Simulation summary

| Compound | Symmetry | Case | Method | Remark | Change in the relaxed work of separation per Li atom (its segregation energy from the crystal to the new surface, negative if it embrittles) [eV] | Relative change in the relaxed work of separation (from the pure crystal's) [%] |
|---|---|---|---|---|---|---|
| Cu | Fm-3m, no. 225 | (111) cleavage through a layer of substitutional Li on Cu sites, 4.52 Li per nm² or 1 per 4 primitive cells of the plane, neutral cell, cut between atomic planes 2.06 Å apart | r2SCAN+rVV10 on r2SCAN geometries | the same calculation in r2SCAN missed its lab check | -0.50 | -9.8 |